compound, symmetry, system, method, remark, result
Fe2Co2Ni, I4mm, "(110)-oriented surface, film thickness 3.5 Å", r2SCAN, -, average DOS within approximately ±0.2 eV of the Fermi level 0.686 states/eV per atom; spin polarization near the Fermi level -58.07 %; largest local magnetic moment (spin contribution) 3.208 μB
Bi3SbSe3Te3, Cm, "Bi-site Pb (Pb_Bi) (site 2 of 3), substituted fraction x = 1/9", rVV10, doubtful, total spin magnetic moment of the cell 0.427 μB; largest local magnetic moment (spin contribution) 0.052 μB